| Compound | System | Theory | Remark | Result |
|---|---|---|---|---|
| a-GaZnO (Ga:Zn = 2:1) | O atom (bonded to 2 Ga and 1 Zn; 2.96 Å from the defect) at an O vacancy (charge +2; the missing O was bonded to 3 Ga; nearest metals Ga at 2.2 Å, Ga at 2.2 Å, Ga at 2.8 Å, Ga at 3.3 Å and Zn at 3.4 Å) | HSE06 on r2SCAN geometries | such values missed their lab check; a learned potential made the glass; includes a lasting rearrangement of the glass; the sign means little, as η is near 1 | ¹⁷O quadrupolar coupling constant C_Q 4.47 MHz |
| amorphous In-Ga-Zn oxide (In:Ga:Zn = 5:1:6) | O atom (bonded to 2 In and 1 Zn; 2.82 Å from the defect) at an O vacancy holding two H (charge 0; as two H on metals; the missing O was bonded to 3 In; nearest metals In at 2.0 Å, In at 2.4 Å, In at 2.5 Å, In at 2.6 Å and In at 3.1 Å) | r²SCAN | such values missed their lab check; a learned potential made the glass; includes a lasting rearrangement of the glass | ¹⁷O quadrupolar coupling constant C_Q 5.17 MHz; asymmetry parameter of the nuclear quadrupole interaction 0.37 |
| a-GaZnO (Ga:Zn = 1:5) | O atom (bonded to 1 Ga and 2 Zn; 3.67 Å from the defect) at an O vacancy (charge +2; the missing O was bonded to 1 Ga and 3 Zn; nearest metals Zn at 2.3 Å, Zn at 2.4 Å, Ga at 2.7 Å, Zn at 2.7 Å and Zn at 3.2 Å) | r²SCAN | such values missed their lab check; a learned potential made the glass | ¹⁷O quadrupolar coupling constant C_Q -5.02 MHz; asymmetry parameter of the nuclear quadrupole interaction 0.89 |
| In-Ga-Zn oxide (amorphous, 3:1:2 metal atomic ratio) | O atom (bonded to 4 In; 2.69 Å from the defect) at interstitial H (charge -1; as a hydroxyl; nearest metals Zn at 2.4 Å, Zn at 2.4 Å, In at 2.6 Å, In at 2.7 Å and In at 2.9 Å) | r²SCAN | such values missed their lab check; a learned potential made the glass; the structure isn't a minimum in HSE06; it may ionize in a larger cell; metals trap two of the electrons, and in HSE06 such forms are almost never as stable as charge +1; includes a lasting rearrangement of the glass | ¹⁷O quadrupolar coupling constant C_Q 2.91 MHz; asymmetry parameter of the nuclear quadrupole interaction 0.34 |
| In-Ga-Zn oxide (amorphous, 3:1:1 metal atomic ratio) | O atom (bonded to 3 In and 1 Ga; 3.78 Å from the defect) at an O vacancy holding one H (charge -1; as H on metal; the missing O was bonded to 2 In and 1 Zn; nearest metals In at 1.6 Å, In at 2.1 Å, In at 2.2 Å, Zn at 2.6 Å and Zn at 3.1 Å) | LAK on r2SCAN geometries | such values missed their lab check; a learned potential made the glass; it may ionize in a larger cell; metals trap two of the electrons, and in HSE06 such forms are almost never as stable as charge +1; the sign means little, as η is near 1 | ¹⁷O quadrupolar coupling constant C_Q -2.35 MHz |
| a-InGaZnO₄ (low density, 4.75 g/cc) | O atom (bonded to 3 In and 1 Zn; 3.71 Å from the defect) at an O vacancy holding one H (charge -1; as H on metal; the missing O was bonded to 1 In, 1 Ga and 1 Zn; nearest metals In at 2.0 Å, Zn at 2.0 Å, Ga at 2.0 Å, Ga at 3.0 Å and Zn at 3.7 Å) | LAK on r2SCAN geometries | such values missed their lab check; a learned potential made the glass; it may ionize in a larger cell; metals trap two of the electrons, and in HSE06 such forms are almost never as stable as charge +1 | ¹⁷O quadrupolar coupling constant C_Q -2.29 MHz |
| In-Ga-Zn oxide (amorphous, 4:1:1 metal atomic ratio) | O atom (bonded to 3 In at 2.04 to 2.11 Å), sample 2, generated by quenching, no defect introduced | HSE06 on r2SCAN geometries | such values missed their lab check; a learned potential made the glass | ¹⁷O quadrupolar coupling constant C_Q 4.70 MHz |
| In-Ga-Zn oxide (amorphous, 2:1:2 metal atomic ratio) | O atom (bonded to 2 In and 1 Zn at 1.86 to 2.09 Å), sample 1, generated by quenching, no defect introduced | LAK on r2SCAN geometries | such values missed their lab check; a learned potential made the glass | ¹⁷O quadrupolar coupling constant C_Q 3.84 MHz |
| a-InZnO (In:Zn = 1:3) | O atom (bonded to 3 Zn at 1.86 to 1.96 Å), sample 4, generated by quenching, no defect introduced | r²SCAN | such values missed their lab check; a learned potential made the glass | ¹⁷O quadrupolar coupling constant C_Q 4.56 MHz; asymmetry parameter of the nuclear quadrupole interaction 0.46 |
| a-InGaO (In:Ga = 3:1) | O atom (bonded to 2 In and 1 Ga; 3.04 Å from the defect) at an O vacancy holding one H (charge +1; as H on metal; the missing O was bonded to 1 In and 2 Ga; nearest metals Ga at 1.8 Å, Ga at 2.2 Å, In at 2.3 Å, In at 3.2 Å and Ga at 3.2 Å) | LAK on r2SCAN geometries | such values missed their lab check; a learned potential made the glass | ¹⁷O quadrupolar coupling constant C_Q 4.80 MHz |
| In-Ga-Zn oxide (amorphous, 1:3:6 metal atomic ratio) | O atom (bonded to 4 Zn; to 1 Ga and 3 Zn without the defect; 2.65 Å from the defect) at an O vacancy (charge +2; the missing O was bonded to 1 Ga and 3 Zn; nearest metals Zn at 2.0 Å, Zn at 2.5 Å, Zn at 2.7 Å, Ga at 2.8 Å and Ga at 3.1 Å) | HSE06 on r2SCAN geometries | such values missed their lab check; a learned potential made the glass; includes a lasting rearrangement of the glass | ¹⁷O quadrupolar coupling constant C_Q -2.69 MHz |
| In-Ga-Zn oxide (amorphous, 4:2:3 metal atomic ratio) | O atom (bonded to 1 In and 3 Zn at 1.98 to 2.16 Å), sample 4, generated by quenching, no defect introduced | HSE06 on r2SCAN geometries | such values missed their lab check; a learned potential made the glass; the sign means little, as η is near 1 | ¹⁷O quadrupolar coupling constant C_Q 2.39 MHz |
| a-InGaO (In:Ga = 1:5) | O atom (bonded to 3 Ga at 1.82 to 1.89 Å), sample 2, generated by quenching, no defect introduced | r²SCAN | such values missed their lab check; a learned potential made the glass | ¹⁷O quadrupolar coupling constant C_Q 5.70 MHz; asymmetry parameter of the nuclear quadrupole interaction 0.27 |
| In-Ga-Zn oxide (amorphous, 5:1:3 metal atomic ratio) | O atom (bonded to 1 In, 1 Ga and 2 Zn; 3.08 Å from the defect) at an O vacancy holding one H (charge -1; as H on metal; the missing O was bonded to 1 Ga and 2 Zn; nearest metals Zn at 2.0 Å, Zn at 2.0 Å, Ga at 2.1 Å, In at 2.6 Å and Ga at 3.3 Å) | r²SCAN | such values missed their lab check; a learned potential made the glass; metals trap two of the electrons, and in HSE06 such forms are almost never as stable as charge +1 | ¹⁷O quadrupolar coupling constant C_Q -4.53 MHz; asymmetry parameter of the nuclear quadrupole interaction 0.61 |
| a-Ga₂O₃ | O atom (bonded to 3 Ga; 2.39 Å from the defect) at interstitial H (charge -1; as H on metal; nearest metals Ga at 1.5 Å, Ga at 2.9 Å, Ga at 2.9 Å, Ga at 3.0 Å and Ga at 3.3 Å) | HSE06 on r2SCAN geometries | such values missed their lab check; a learned potential made the glass; usually not the lowest form at this charge | ¹⁷O quadrupolar coupling constant C_Q 5.97 MHz |
| In-Ga-Zn oxide (amorphous, 10:1:1 metal atomic ratio) | O atom (bonded to 4 In; 3.52 Å from the defect) at interstitial H (charge +1; as a hydroxyl; nearest metals In at 2.5 Å, In at 2.6 Å, In at 2.8 Å, In at 2.9 Å and In at 2.9 Å) | LAK on r2SCAN geometries | such values missed their lab check; a learned potential made the glass; the structure isn't a minimum in HSE06; includes a lasting rearrangement of the glass | ¹⁷O quadrupolar coupling constant C_Q 2.80 MHz |
| In-Ga-Zn oxide (amorphous, 1:3:2 metal atomic ratio) | O atom (bonded to 2 In and 1 Ga; 2.60 Å from the defect) at interstitial H (charge -1; as H on metal; nearest metals Zn at 1.7 Å, In at 1.8 Å, Ga at 2.8 Å, In at 3.2 Å and Zn at 3.2 Å) | HSE06 on r2SCAN geometries | such values missed their lab check; a learned potential made the glass; the structure isn't a minimum in HSE06; usually not the lowest form at this charge | ¹⁷O quadrupolar coupling constant C_Q 4.43 MHz |
| In-Ga-Zn oxide (amorphous, 1:1:2 metal atomic ratio) | O atom (bonded to 1 In, 1 Ga and 2 Zn at 1.86 to 2.24 Å), sample 6, generated by quenching, no defect introduced | r2SCAN with semicore states | such values missed their lab check; a learned potential made the glass; the sign means little, as η is near 1 | ¹⁷O quadrupolar coupling constant C_Q 2.44 MHz |
| amorphous In-Ga-Zn oxide (In:Ga:Zn = 2:1:1) | O atom (bonded to 2 In and 1 Zn at 1.83 to 2.17 Å), defect-free, quenched sample 1 | r2SCAN with semicore states | such values missed their lab check; a learned potential made the glass | ¹⁷O quadrupolar coupling constant C_Q 4.76 MHz |
| In-Ga-Zn oxide (amorphous, 1:4:1 metal atomic ratio) | O atom (bonded to 3 Ga at 1.82 to 1.99 Å), sample 1, generated by quenching, no defect introduced | LAK on r2SCAN geometries | such values missed their lab check; a learned potential made the glass | ¹⁷O quadrupolar coupling constant C_Q 3.86 MHz |
| a-In₂O₃ | O atom (bonded to 3 In at 2.04 to 2.10 Å) (the highest in coupling of 3 such), sample 1, generated by quenching, no defect introduced | HSE06 on r2SCAN geometries | such values missed their lab check; a learned potential made the glass | ¹⁷O quadrupolar coupling constant C_Q 5.23 MHz |
| In-Ga-Zn oxide (amorphous, 1:2:1 metal atomic ratio) | O atom (bonded to 2 Ga and 1 Zn; 2.87 Å from the defect) at an O vacancy holding one H (charge -1; as H on metal; the missing O was bonded to 1 In, 2 Ga and 1 Zn; nearest metals Zn at 1.8 Å, In at 2.2 Å, Ga at 2.4 Å, Ga at 3.1 Å and Zn at 3.4 Å) | LAK on r2SCAN geometries | such values missed their lab check; a learned potential made the glass; it may ionize in a larger cell; metals trap two of the electrons, and in HSE06 such forms are almost never as stable as charge +1 | ¹⁷O quadrupolar coupling constant C_Q 5.08 MHz |
| amorphous Ga-Zn oxide (Ga:Zn = 5:1) | O atom (bonded to 1 Ga and 3 Zn; 3.66 Å from the defect) at interstitial H (charge +1; as a hydroxyl; nearest metals Ga at 2.5 Å, Zn at 2.6 Å, Ga at 2.8 Å, Ga at 3.4 Å and Zn at 3.5 Å) | HSE06 on r2SCAN geometries | such values missed their lab check; a learned potential made the glass; includes a lasting rearrangement of the glass | ¹⁷O quadrupolar coupling constant C_Q 3.91 MHz |
| a-InZnO (In:Zn = 1:5) | O atom (bonded to 1 In and 3 Zn; 3.02 Å from the defect) at interstitial H (charge +1; as a hydroxyl; nearest metals Zn at 2.5 Å, Zn at 2.5 Å, Zn at 2.6 Å, Zn at 2.7 Å and Zn at 2.8 Å) | r²SCAN | such values missed their lab check; a learned potential made the glass; includes a lasting rearrangement of the glass; the sign means little, as η is near 1 | ¹⁷O quadrupolar coupling constant C_Q -2.31 MHz; asymmetry parameter of the nuclear quadrupole interaction 0.99 |
| amorphous In-Zn oxide (In:Zn = 1:2) | O atom (bonded to 1 In and 3 Zn at 1.95 to 2.21 Å), defect-free, quenched sample 2 | r2SCAN with semicore states | such values missed their lab check; a learned potential made the glass | ¹⁷O quadrupolar coupling constant C_Q -2.86 MHz |
| a-InZnO (In:Zn = 1:1) | O atom (bonded to 2 In and 1 Zn at 1.93 to 2.10 Å), sample 4, generated by quenching, no defect introduced | HSE06 on r2SCAN geometries | such values missed their lab check; a learned potential made the glass | ¹⁷O quadrupolar coupling constant C_Q 5.19 MHz |
| In-Ga-Zn oxide (amorphous, 1:1:4 metal atomic ratio) | O atom (bonded to 1 In, 1 Ga and 2 Zn at 1.84 to 2.37 Å), sample 2, generated by quenching, no defect introduced | r2SCAN with semicore states | such values missed their lab check; a learned potential made the glass | ¹⁷O quadrupolar coupling constant C_Q 3.11 MHz |